Simulation summary

Cr2Cs2OF5 (No. 42) | r2SCAN+U | calculated density: 4.88 g cm⁻³ | energy above the convex hull of competing phases: 147 meV/atom